DFT results

PBEsol gives rutile TiO2 with 2 Ga for Ti and 1 O vacancy in 8 formula units (lowest arrangement found, (110) film clamped to the lattice of IrO2, space group P1, the ideal rutile cell's axes a ≤ b) (remark: not checked against measurements; for one orientation of the dopants; the film keeps a shear from its dopants' order) an a-axis length of 4.472 Å, a lattice parameter b of 4.493 Å and a cell length c of 3.155 Å. HSE06-D3(BJ)//r2SCAN+rVV10 gives the reaction Si(OiPr)* + iPrOH(g) → Si(OiPr)2* + H* (on O) at a top Si atom (originally bonded to 4 O) on amorphous SiO2 with 1.4 free OH per nm² (1.45 nm² cell) (remark: not checked against measurements; a state may be metastable; another Si also takes a fifth neighbour, which the equation doesn't show; one patch of a glass that a learned potential made; the site is in a strained three-membered ring; the surface is metastable, as it has a lower form) a ligand uptake energy (negative = exothermic) of -0.86 eV.